Calculated properties

vitreous AlN, one Ar atom, at rest in the lowest-energy site of one cell, centered 1.45 Å from the nearest atom of the pristine glass, shortest contact Ar–Al 2.47 Å by r2SCAN+rVV10 (remark: a learned potential made the glass; bonds of the glass change; counted from a lower form of the glass) → harmonic vibrational frequency of the guest's highest mode with the glass atoms frozen 260 cm-1, 2nd highest harmonic normal-mode frequency of the gas species with the glass network fixed 220 cm-1, 3rd highest harmonic frequency from the guest-only partial Hessian 180 cm-1